First-principles data

1. CsKNaYCl6 (space group F-43m): DFT-PBEsol energy of formation -2.17 eV/atom
2. SrPdNiAl5 (space group Imm2): PET-OMat-S (machine-learned potential) energy of formation -0.54 eV/atom
3. La3LuCo4Sn2 (space group Amm2): SOGGA (remark: doubtful: it includes the strain energy of another functional's geometry) energy of formation -0.32 eV/atom
4. Cu2PbSnSeTe3 (space group Ama2): PET-OMat-S (machine-learned potential) energy of formation -0.17 eV/atom
5. sodium pyrosilicate (space group C2/m): DFT-PBEsol energy of formation -2.15 eV/atom; vs lab value: Na6Si2O7 (phase not stated): formation enthalpy = -3583 kJ/mol (298 K)
6. CsLaSi2O6 (space group P4/mmm): DFT-PBEsol energy of formation -2.52 eV/atom
7. TaInF3 (space group Pm-3m): DFT-r2SCAN (remark: doubtful: a missing or small moment may come from starting with too little spin, or none) energy of formation -1.62 eV/atom
8. manganese selenide (space group P63/mmc): DFT-HSE06 (remark: not the ground state; doubtful: it includes the strain energy of another functional's geometry) energy of formation -0.75 eV/atom; vs lab value: MnSe (Fm-3m): formation enthalpy = -178 kJ/mol
9. ZnAl2GeO6 (space group P4/mmm): DFT-r2SCAN energy of formation -1.03 eV/atom
10. Sb3Se2S2 (space group C2/m): DFT-r2SCAN energy of formation -0.12 eV/atom
11. RbB3S5 (space group P1): PET-OMat-S (machine-learned potential) energy of formation -0.65 eV/atom
12. CdHgZn2S4 (space group P1): DFT-PBEsol energy of formation -0.59 eV/atom
13. Ag4In3Sn3 (space group P3m1): DFT-r2SCAN energy of formation 0.04 eV/atom
14. PbMg5S6 (space group P3m1): DFT-PBEsol energy of formation -1.21 eV/atom
15. MgSnBr6 (space group R-3): DFT-HSE06 energy of formation -1.01 eV/atom
16. PbZn3Te4 (space group I-42m): vdW-DF3-opt1 energy of formation -0.29 eV/atom
17. lithium aluminum selenide (space group I-42d): DFT-HSE06 energy of formation -1.25 eV/atom
18. C2N2Te3 (space group Pnma): HSE06+D3(BJ) energy of formation 0.58 eV/atom
19. C10H8Br2Cl2As2Pt (space group P-1): HSE06+D3(BJ) energy of formation 0.00 eV/atom
20. CoRhNi4Zn2C2 (space group I4/mmm): rMS-RPBEl energy of formation -0.01 eV/atom
21. CuAlSnSe4 (space group Imma): DFT-HSE06 (remark: doubtful: it includes the strain energy of another functional's geometry) energy of formation -0.61 eV/atom
22. Zr3CP (space group Cmcm): DFT-r2SCAN energy of formation -1.21 eV/atom
23. Zr3VSe8 (space group R-3m): rVV10 energy of formation -1.09 eV/atom
24. Li2TlCl5 (space group I4mm): DFT-r2SCAN energy of formation -1.35 eV/atom